When a pair of neutral Ti and Hf atoms in vacuum (lowest state found, E(AB) − E(A) − E(B)) is calculated with scalar-relativistic Hartree-Fock (remark: not checked against measurements), the V(r = 0.7 Å) is 626.6 eV, the V(r = 0.8 Å) is 368.1 eV and the V(r = 0.9 Å) is 221.9 eV.

We ran scalar-relativistic ωB97M-V on a pair of neutral N and Ar atoms in vacuum (lowest state found, E(AB) − E(A) − E(B)) (remark: not checked against measurements) and found that its V(r = 0.35 Å) is 861.0 eV, its V(r = 0.4 Å) is 620.5 eV, its V(r = 0.45 Å) is 464.0 eV, its V(r = 0.5 Å) is 357.7 eV, its V(r = 0.6 Å) is 220.0 eV and its V(r = 0.7 Å) is 129.8 eV.

When a pair of neutral Rh and Os atoms in vacuum (lowest state found, E(AB) − E(A) − E(B)) is calculated with scalar-relativistic Hartree-Fock (remark: not checked against measurements), the V(r = 0.4 Å) is 7725.3 eV, the V(r = 0.45 Å) is 5347.5 eV, the V(r = 0.5 Å) is 3785.1 eV, the V(r = 0.6 Å) is 2046.4 eV, the V(r = 0.7 Å) is 1173.8 eV and the V(r = 0.8 Å) is 683.6 eV.

When an isolated pair of neutral K and Sc atoms (lowest electronic state found, relative to the separate atoms) is calculated with scalar-relativistic MP2 (remark: not checked against measurements; less sure, as one determinant describes the pair poorly), the V(r = 0.6 Å) is 531.4 eV.

We ran scalar-relativistic PBE0 on an isolated pair of neutral Ga and Ag atoms (lowest electronic state found, relative to the separate atoms) (remark: not checked against measurements) and found that its V(r = 1.3 Å) is 40.43 eV, its V(r = 1.4 Å) is 25.25 eV, its V(r = 1.5 Å) is 15.49 eV, its V(r = 1.6 Å) is 9.231 eV, its V(r = 1.8 Å) is 2.560 eV and its V(r = 2 Å) is -0.242 eV.

When an isolated pair of neutral He and Sr atoms (lowest electronic state found, relative to the separate atoms) is calculated with scalar-relativistic PBE0 (remark: not checked against measurements), the V(r = 2.2 Å) is 0.624 eV, the V(r = 2.4 Å) is 0.439 eV, the V(r = 2.6 Å) is 0.319 eV, the V(r = 2.8 Å) is 0.232 eV, the V(r = 3 Å) is 0.165 eV and the V(r = 3.25 Å) is 0.105 eV.

When a pair of neutral Si and Y atoms in vacuum (lowest state found, E(AB) − E(A) − E(B)) is calculated with scalar-relativistic ωB97M-V (remark: not checked against measurements), the V(r = 0.2 Å) is 10174.4 eV, the V(r = 0.25 Å) is 6263.1 eV, the V(r = 0.3 Å) is 4078.9 eV, the V(r = 0.35 Å) is 2803.5 eV, the V(r = 0.4 Å) is 2017.9 eV and the V(r = 0.45 Å) is 1492.1 eV.

When an isolated Hg⁰–Hg⁰ atom pair (lowest state found, E(AB) − E(A) − E(B)) is calculated with scalar-relativistic MP2 (remark: not checked against measurements), the V(r = 2.4 Å) is 0.944 eV, the V(r = 2.6 Å) is 0.310 eV, the V(r = 2.8 Å) is 0.044 eV and the V(r = 3 Å) is -0.064 eV.

When a pair of neutral K and Kr atoms in vacuum (lowest state found, E(AB) − E(A) − E(B)) is calculated with scalar-relativistic CCSD(T) (remark: not checked against measurements), the V(r = 0.4 Å) is 2468.7 eV, the V(r = 0.45 Å) is 1768.0 eV, the V(r = 0.5 Å) is 1281.9 eV, the V(r = 0.6 Å) is 734.2 eV, the V(r = 0.7 Å) is 461.7 eV and the V(r = 0.8 Å) is 306.6 eV.

When a pair of neutral Cs and Os atoms in vacuum (lowest state found, E(AB) − E(A) − E(B)) is calculated with scalar-relativistic Hartree-Fock (remark: not checked against measurements), the V(r = 0.4 Å) is 8804.2 eV, the V(r = 0.45 Å) is 6120.1 eV, the V(r = 0.5 Å) is 4411.1 eV, the V(r = 0.6 Å) is 2459.0 eV, the V(r = 0.7 Å) is 1426.9 eV and the V(r = 0.8 Å) is 853.9 eV.

When a pair of neutral Ga and Rb atoms in vacuum (lowest state found, E(AB) − E(A) − E(B)) is calculated with scalar-relativistic r²SCAN (remark: not checked against measurements), the V(r = 2 Å) is 3.400 eV, the V(r = 2.2 Å) is 1.519 eV, the V(r = 2.4 Å) is 0.500 eV, the V(r = 2.6 Å) is -0.029 eV and the V(r = 2.8 Å) is -0.270 eV.

When an isolated pair of neutral F and I atoms (lowest electronic state found, relative to the separate atoms) is calculated with scalar-relativistic MP2 (remark: not checked against measurements), the V(r = 1.8 Å) is -3.043 eV.

We ran scalar-relativistic PBE0 on an isolated pair of neutral H and Li atoms (lowest electronic state found, relative to the separate atoms) (remark: not checked against measurements) and found that its V(r = 1.2 Å) is -1.447 eV.

When a pair of neutral Ag and Cd atoms in vacuum (lowest state found, E(AB) − E(A) − E(B)) is calculated with scalar-relativistic Hartree-Fock (remark: not checked against measurements), the V(r = 0.8 Å) is 628.4 eV, the V(r = 0.9 Å) is 394.8 eV, the V(r = 1 Å) is 257.1 eV, the V(r = 1.1 Å) is 168.7 eV, the V(r = 1.2 Å) is 112.9 eV and the V(r = 1.3 Å) is 76.43 eV.

We ran scalar-relativistic MP2 on a pair of neutral Na and Ta atoms in vacuum (lowest state found, E(AB) − E(A) − E(B)) (remark: not checked against measurements; lacks spin-orbit coupling, which matters here; less sure, as one determinant describes the pair poorly) and found that its V(r = 1.5 Å) is 12.37 eV, its V(r = 1.6 Å) is 8.594 eV, its V(r = 1.8 Å) is 4.453 eV and its V(r = 2.2 Å) is 0.997 eV.

When an isolated pair of neutral Ir and Au atoms (lowest electronic state found, relative to the separate atoms) is calculated with scalar-relativistic MP2 (remark: not checked against measurements), the V(r = 0.45 Å) is 7968.3 eV, the V(r = 1 Å) is 333.4 eV and the V(r = 1.1 Å) is 207.3 eV.